Within r2SCAN shifted to the HSE06 gap, orthorhombic lithium carbide Li2C2 (Immm) is found to have a refractive index at long wavelengths of 1.83, an electronic permittivity of 3.34, a refractive index at 589 nm of 1.87, a birefringence at long wavelengths of 0.342, a birefringence at 589 nm of 0.382 and a Abbe number of 26.

Within r2SCAN+rVV10 shifted to the HSE06 gap, K4ZnBi2 (C2221) is found to have a refractive index at long wavelengths of 2.70, an electronic permittivity of 7.29, a refractive index at 589 nm of 3.68, a birefringence at long wavelengths of 0.720, a birefringence at 589 nm of 1.941 and an onset of direct absorption at 1 per μm of 1.50 eV.

Within r2SCAN shifted to the HSE06 gap, monoclinic rubidium scandium chromium sulfide Rb3Sc2CrS6 (C2/m) is found to have a refractive index at long wavelengths of 2.33, an electronic permittivity of 5.43, a refractive index at 589 nm of 2.51, a birefringence at long wavelengths of 0.160, a birefringence at 589 nm of 0.244 and a Abbe number of 7.8.

Within r2SCAN+rVV10 shifted to the HSE06 gap, orthorhombic potassium calcium bromide KCaBr3 (Pnma) is found to have a refractive index at long wavelengths of 1.73, an electronic permittivity of 2.99, a refractive index at 589 nm of 1.76, a birefringence at long wavelengths of 0.005, a birefringence at 589 nm of 0.005 and a Abbe number of 35.

Within r2SCAN+rVV10 shifted to the HSE06 gap, tetragonal Cs-Sr-Ca-Bi compound Cs2SrCaBi2 (P-4m2) is found to have a refractive index at long wavelengths of 2.58, an electronic permittivity of 6.67, a refractive index at 589 nm of 3.28, a birefringence at long wavelengths of 0.002, a birefringence at 589 nm of 0.163 and an onset of direct absorption at 1 per μm of 1.84 eV.

Within r2SCAN shifted to the HSE06 gap, hexagonal sodium oxide Na2O2 (P-62m) is found to have a refractive index at long wavelengths of 1.52, an electronic permittivity of 2.31, a refractive index at 589 nm of 1.54, a birefringence at long wavelengths of 0.212, a birefringence at 589 nm of 0.219 and a Abbe number of 49.

triclinic C6H15AgF6N3P (P-1) was studied in r2SCAN+rVV10 shifted to the HSE06 gap, where its refractive index at long wavelengths equals 1.57, its electronic permittivity equals 2.48, its refractive index at 589 nm equals 1.59, its birefringence at long wavelengths equals 0.028, its birefringence at 589 nm equals 0.031 and its Abbe number equals 66.

Within r2SCAN shifted to the HSE06 gap, tetragonal zirconium nickel bismuth antimonide Zr3Ni4Bi2Sb2 (I-42m) is found to have a refractive index at long wavelengths of 4.29, an electronic permittivity of 18.4, a refractive index at 589 nm of 4.92, a birefringence at long wavelengths of 0.008, a birefringence at 589 nm of 0.687 and an onset of direct absorption at 1 per μm of 1.35 eV.